Calculated properties

compound; system; theory; remark; result
hydrogen-covered silicon (001)-2×1 surface with its in-plane lattice parameter changed by −3.0%; "reaction GeH4(g) + H* → GeH3* + H2(g) (exchange with a surface group; the two bonds swap partners) at a surface Si atom, 2.22 nm² slab cell"; transition-state theory on rev-vdW-DF2//r²SCAN+rVV10; "not checked against measurements; a lower path may exist"; "log10 of the gas-surface reaction rate in s⁻¹ per free site at a reactant gas pressure of 1 Torr and 400 °C -13.8; log10 of the gas-surface reaction rate in s⁻¹ per free site at a reactant gas pressure of 1 Torr and 600 °C -9.8; log10 of the gas-surface reaction rate in s⁻¹ per free site at a reactant gas pressure of 1 Torr and 800 °C -7.2; log10 of the gas-surface reaction rate in s⁻¹ per free site at a reactant gas pressure of 1 Torr and 1000 °C -5.4"
α-cristobalite SiO2(101) with 4.9 single silanols per nm²; "reaction O-SiH3* + NH2 → O-SiH2* + NH3 (hydrogen abstraction by a radical; following O-H* + SiH3(NiPr2) → O-SiH3* + HNiPr2; the grafted Si is bonded to one O of the surface), 1.63 nm² cell"; transition-state theory on RPBE//r²SCAN+rVV10; "not checked against measurements; depends by tenths of an eV on whether the radical is hydrogen-bonded; depends on whether the radical takes a hydrogen bond"; "log10 of the pseudo-first-order rate constant (s⁻¹) for reaction of a free site with the gas at 1 Torr and 100 °C 2.3; log10 of the pseudo-first-order rate constant (s⁻¹) for reaction of a free site with the gas at 1 Torr and 200 °C 2.2; log10 of the pseudo-first-order rate constant (s⁻¹) for reaction of a free site with the gas at 1 Torr and 300 °C 2.2; log10 of the pseudo-first-order rate constant (s⁻¹) for reaction of a free site with the gas at 1 Torr and 400 °C 2.2; common logarithm of the rate coefficient in s⁻¹ for reaction from the adsorbed state at T = 100 °C 9.9; common logarithm of the rate coefficient in s⁻¹ for reaction from the adsorbed state at T = 200 °C 10.2"
Si0.5Ge0.5(100)-(2×1), with one F on each dimer atom; "etch step (*Si)GeF3 + HF(g) → *SiH + GeF4(g) (HF breaking the last Ge-Si back bond; once the site has reacted with 2 F2), at a site where one Ge atom starts bonded to F at 1.70, F at 1.74, F at 1.75, Si at 2.38 Å, 1.22 nm² cell"; transition-state theory on ωB97M-V//r²SCAN+rVV10 with a CCSD(T) cluster correction; "r2SCAN+rVV10 missed its lab check on barriers; one random arrangement of the alloy"; "log10 of the rate of passing over the activation barrier in s⁻¹ per available site, gas reactant at 1 Torr, 25 °C -31.8; log10 of the rate of passing over the activation barrier in s⁻¹ per available site, gas reactant at 1 Torr, 250 °C -17.0; log10 of the rate of passing over the activation barrier in s⁻¹ per available site, gas reactant at 1 Torr, 600 °C -9.0; log10 of the unimolecular rate constant in s⁻¹ at 25 °C, adsorbed state to transition state -26.2; log10 of the unimolecular rate constant in s⁻¹ at 250 °C, adsorbed state to transition state -9.6; log10 of the unimolecular rate constant in s⁻¹ at 600 °C, adsorbed state to transition state -0.7"